Computed values

| Crystal | System | Theory | Remark | Energy relative to the polar form [meV per 5-atom cell] |
|---|---|---|---|---|
| an α-In2Se3-type monolayer of In2Se3 | at -4% biaxial strain, in a form with sixfold metals and the middle anion moved towards a lower metal, on the polar form's lattice | DFT (r2SCAN) | not checked against measurements | -45.50 |
| In2S3 monolayer in the α-In2Se3 structural family | at -2% biaxial strain, in a form with sixfold metals and the middle anion moved along a lattice vector, on the polar form's lattice | DFT (PBEsol) | not checked against measurements | -84.62 |